Computed values

compound, symmetry, case, theory, remark, surface energy σ [J m⁻²]
ZrNiGe, Pnma, "(100) surface, 9.8 Å film", LDA, doubtful: it includes the strain energy of another functional's geometry, 2.49
SrRhZnIn, R3m, "(11-20) surface, 6.6 Å film", r2SCAN+D3(BJ), -, 1.06
(100)-oriented Zn2Rh2Y surface, P4/mbm, 14.4 Å film, HSE12, doubtful: it includes the strain energy of another functional's geometry, 1.77
(100)-oriented GaAuMg2Se4 surface, I-42m, 8.9 Å film, LDA, doubtful: it includes the strain energy of another functional's geometry, 0.79
(101)-oriented RuZr4 surface, I4/m, 12.1 Å film, optB88-vdW, doubtful: it includes the strain energy of another functional's geometry, 2.03
(100)-oriented MoW4Nb surface, C2/m, 3.9 Å film, r2SCAN+SOC, -, 3.58
(100)-oriented CoLuH3 surface, Cmcm, 7.1 Å film, BEEF-vdW, doubtful: it includes the strain energy of another functional's geometry, 1.49
(100)-oriented BiBa4I5 surface, Immm, 7.7 Å film, MACE-MPA-0 (machine-learned potential), -, 0.31
(311)-oriented Li2O surface, Fm-3m, 13.8 Å film, rigid-ion Morse (force field), -, 1.44
(110)-oriented GaNi2Zr2Sb surface, I-42d, 10.5 Å film, r2SCAN, -, 1.96
(100)-oriented Zn2CdSTe2 surface, I-4m2, 8.4 Å film, PET-OMAD-S (machine-learned potential), -, 0.26
(001)-oriented Zn2Fe surface, Cmcm, 4.2 Å film, PBEsol, -, 1.44
(010)-oriented InCuSTe surface, Cc, 4.1 Å film, PBEsol, -, 0.34
(001)-oriented AlGaIrCa surface, C2/m, 7.1 Å film, PBEsol, -, 1.16
(010)-oriented GaZn5Ca6 surface, Cmmm, 22.9 Å film, vdW-DF, doubtful: it includes the strain energy of another functional's geometry, 0.87
(0001)-oriented Al4Co2Ir surface, R-3m, 19.4 Å film, vdW-DF, -, 1.70
Au3Ag2CuIn2, Cm, "(010) surface, 7.5 Å film", HSE06, doubtful: it includes the strain energy of another functional's geometry, 0.58
(11-20)-oriented RhCsSe2 surface, P-3m1, 11.6 Å film, vdW-DF2, -, 0.38
CaLa2Pt2, P4/mbm, "(100) surface, 4.0 Å film", HSE06, doubtful: it includes the strain energy of another functional's geometry, 0.92
(100)-oriented AlIn8 surface, I4/mmm, 10.1 Å film, HSE06, doubtful: it includes the strain energy of another functional's geometry, 0.41
Y2NiF8, C2/m, "(110) surface, 5.5 Å film", HSE06, -, 1.02
(001)-oriented PdPS surface, P2_13, 11.6 Å film, r2SCAN, doubtful: it includes the strain energy of another functional's geometry, 0.39
(101)-oriented BiAgOSe surface, P4/nmm, 7.3 Å film, MACE-MPA-0 (machine-learned potential), -, 0.49
(010)-oriented InNiMg surface, Pnma, 8.6 Å film, rev-vdW-DF2, doubtful: it includes the strain energy of another functional's geometry, 1.05